Simulation summary

C40 tantalum digermanide(0001) slab, 11.2 Å film; PBE (remark: doubtful: it includes the strain energy of another functional's geometry); specific surface energy: 1.7 J m-2
MnP-type vanadium arsenide(100) slab [Pnma], 11.7 Å film; MACE-MPA-0 (machine-learned potential); specific surface energy: 2.0 J m-2
Mo1 Ti1(010) slab [Cmmm], 14.0 Å film; PET-OMat-S (machine-learned potential); specific surface energy: 1.9 J m-2
As3 Cd4 Rb1(112̄0) slab [R3̄m], 6.7 Å film; PBE (remark: doubtful: it includes the strain energy of another functional's geometry); specific surface energy: 0.4 J m-2
C1 N2 Ti3(001) slab [Immm], 9.0 Å film; PBEsol; specific surface energy: 3.0 J m-2
CuSe2 [Pnnm], (010) surface, 12.2 Å film; r2SCAN (remark: doubtful: it includes the strain energy of another functional's geometry); specific surface energy: 0.2 J m-2
Co1 Ni1(101̄0) slab [R3̄m], 4.2 Å film; SevenNet-l3i5 (machine-learned potential); specific surface energy: 2.3 J m-2
ordered Zr₀.₅Ti₀.₅Si(010) slab [P2₁/m], 3.7 Å film; LDA; specific surface energy: 2.2 J m-2